Calculated properties

rock-salt MgO, pair made of gallium substituting for magnesium and interstitial hydrogen, charge -1, spin 1/2, about C3v symmetry, nucleus: Mg with 6 O at 2.01 to 2.12 Å, 4.29 Å from the atom with the most spin, mean of 3 alike by HSE (remark: this charge is never the stable one; the isotropic part lacks core polarization) -> ²⁵Mg A-tensor eigenvalue closest to zero -6.85 MHz, ²⁵Mg principal hyperfine coupling constant of intermediate magnitude -6.85 MHz, ²⁵Mg principal hyperfine coupling constant of largest magnitude -8.06 MHz
Hf-O bond breaking by H2O in the water-solvated Hf(OH)3-OHf(OH)3 cluster model of HfO2, +6 explicit H2O, pure H2O, hydrolysis by r2SCAN-D4/SMD//B3LYP-D4 (remark: this method missed its lab check; the metal has fewer neighbors than in many solids, so may react far more easily than its film; the metal may hold too few waters; ωB97M-V's barriers on metals are below measured ones; forms with a further bridge, which can be much lower, were left out) -> Gibbs free energy of activation ΔG‡ at 25 °C for the greatest climb from the reactants or any previously reached minimum 45.8 kJ mol⁻¹, common logarithm of the transition-state theory (TST) rate per bond per second in pure water at 25 °C 4.8
amorphous InZnO_x (In/Zn = 1/1), 90 O atoms, defect-free quenched configuration #7 by r²SCAN (remark: not checked against measurements; a learned potential made the glass) -> standard deviation of the initial-state O 1s core-level shift across atoms 0.28 eV, most negative deviation of the initial-state oxygen 1s binding energy from its mean -0.64 eV, maximum initial-state O 1s binding-energy shift relative to the mean over these atoms 0.75 eV
a free-standing (010) film of 6 cation layers cut from non-polar orthorhombic (Pbcn) HfO2, indexed on a 4.9 × 5.7 × 5.2 Å cell, with 1 H2O taken up on each face per 25 Å² cell by HSE06 on r2SCAN+rVV10 geometries (remark: the same calculation in r2SCAN+rVV10 missed its lab check; it may have no barrier to the lower form; only metastable) -> γ_surf (mean of both faces, relative to the crystal and free H2O at 0 K) 0.6 J/m2, ΔE_ads per H2O vs. the bare slab (exothermic if negative) -1.228 eV